Simulation summary

formula; space group; case; functional; E_strain [meV atom⁻¹]; mean biaxial stress (tension positive) [GPa]
PtCl₃I; No. 12; +2.4% biaxial strain in the (001) plane; rVV10; 4.372; 0.957